Simulation summary

| formula | case | theory | remark | nearest Ir neighbour distance from the Mn solute [Å] | q_Bader of the Mn solute [e] | local magnetic moment of the Mn solute from Hirshfeld analysis [μB] | V_Vor(Mn solute) [Å^3] |
|---|---|---|---|---|---|---|---|
| Mn at the Ir(111)/bilayer graphene coincidence interface | most stable site, solute coverage 1 atom/0.83 nm², coincidence of 13:16 surface cells, twist angle 13.9°, in-plane strain in graphene of -0.5% and -0.5% | r2SCAN+rVV10 | an idealized interface, with no sites tried inside the graphene | 2.65 | 1.04 | 3.40 | 13.7 |